DFT results

When ZnBeGe2N4 (I-4) is calculated with DFT (r2SCAN), the gap slope with pressure is 30.1 meV/GPa, the calculated gap slope with log volume is -5.91 eV, the calculated least direct gap slope with log volume is -5.91 eV and the hydrostatic bulk modulus is 197 GPa.